Hg2I4BrCl (space group P1) by DFT-r2SCAN (remark: doubtful: it includes the strain energy of another functional's geometry) → formation enthalpy -0.5 eV/atom